Computed values

crystal; symmetry; case; theory; theoretical band gap [eV]; measured
anosovite-type tantalum(V) nitride; -; -2.4% (001) biaxial strain; DFT-LDA; 0.91; -
CdHgZn2S4; P3m1; ordered P3m1 structure with 20% unlike-atom pairs; r2SCAN meta-GGA; 1.12; -
Ta2TiVC4; Pmmm; +1.6% biaxial strain in the (010) plane; LAK; 0.00; -
CuZrWO6; P4_2nm; +2% (110) biaxial strain, out-of-plane dimension fixed; DFT (PBEsol); 0.00; -
InSc2BN4; Cm; +0.75% (010) biaxial strain; r2SCAN meta-GGA; 1.18; -
HfZrN2; P-6m2; +1.6% uniaxial strain along [1-100]; DFT (PBE); 0.00; -
Tl2ZnBr4; P2_1; -; HSE06@PBE; 4.34; -
TaSbO5; I4mm; -; optB88-vdW; 1.82; -
YAl3O6; R3; -; GW (G0W0@PBEsol); 7.10; -
NbMo; Cmmm; -; rSCAN; 0.00; -
In2SeS; P-3m1; -4.5% biaxial strain in the (0001) plane; LAK; 2.03; -
Tl2BiSbTe4; C2/m; uniaxial strain ∥ [100]: -0.75%; DFT (PBE); 0.22; -
Na2PO8F; P3; -; WC; 0.00; -
InAl2Sb2As; Imm2; -; DFT (PBEsol); 0.52; -
CuPt-ordered InGaP2; R3m; at 4.5 GPa; RPBE+D3; 0.98; Ga0.5In0.5P (CuPt-ordered, R3m) at ambient pressure: band gap 1.85 eV (298 K, ordered alloy, smallest gap observed)
Ba2ScNbO6; P4/mmm; +3% uniaxial strain along [110]; rev-vdW-DF2; 0.49; -
Ca2Cd2AlAs; P-6; -; r2SCAN meta-GGA; 0.00; -
Fe4O5; Cmcm; -; HSE06 hybrid DFT; 0.00; -
GaAl2BN4; P3m1; at 6 GPa; HSE06@PBE; 5.05; -
Ge6SSe3Te2; Cm; -; HSE03; 0.45; -
YAlN2; R3m; -; HSE06 hybrid DFT; 2.89; -
MgPb2S2Se; Imm2; -4.5% biaxial strain in the (001) plane; DFT (PBEsol); 0.00; -
Na5LiSe6; Amm2; constrained to the Na5LiS6 lattice; DFT (PBEsol); 0.00; -
PtCrO2; C2/m; +3.6% uniaxial strain along [001]; DFT-LDA; 0.00; -